Formula  Space group  System  Theory  Result
MgZnO₂  No. 65  Al_Zn defect, +1.6% (001) epitaxial strain ({001} in tetragonal indexing), dopant fraction 1/8  PBE  lattice constant a 7.994 Å; length of lattice vector b 8.017 Å; c-axis lattice parameter 3.251 Å; average nearest-neighbor distance at the 4-coordinate dopant site 1.819 Å; change in average atomic volume -0.075 %
MgCdZnTe₃  No. 186  -  PBEsol  lattice constant a 4.465 Å; c-axis lattice parameter 22.12 Å; crystallographic density Dx 5.085 g/cm³; mean nearest-neighbour (NN) spacing 2.713 Å; smallest interatomic separation 2.640 Å
fcc In  -  -  PBE  lattice constant a 4.782 Å
SrAg₅  No. 191  K_Sr defect, x_K = 25%  PBE  lattice constant a 5.778 Å; c-axis lattice parameter 4.646 Å; average nearest-neighbor distance at the 18-coordinate dopant site 3.602 Å; change in average atomic volume 0.404 %
TiNiSi₂  No. 31  -  PBE  lattice constant a 3.807 Å; length of lattice vector b 5.524 Å; c-axis lattice parameter 4.986 Å; crystallographic density Dx 5.154 g/cm³; mean nearest-neighbour (NN) spacing 2.423 Å; smallest interatomic separation 2.368 Å
TiTaNbC3  P3m1  Mn substituting for Ti, 1 in 4  PBE  lattice constant a 3.131 Å; c-axis lattice parameter 7.634 Å; average nearest-neighbor distance at the 6-coordinate dopant site 2.161 Å; change in average atomic volume -1.000 %
MgZnSe₂  No. 160  Ga_Zn defect, 1 in every 7 substituted  PBE  lattice constant a 4.179 Å; c-axis lattice parameter 20.36 Å; average nearest-neighbor distance at the 4-coordinate dopant site 2.619 Å; change in average atomic volume 1.690 %
Li₂TaNbO₆  No. 146  Pb_Li defect (site 1 of 2), 1 in every 8 substituted  PBE  lattice constant a 5.338 Å; c-axis lattice parameter 13.92 Å; average nearest-neighbor distance at the 6-coordinate dopant site 2.528 Å; change in average atomic volume 5.537 %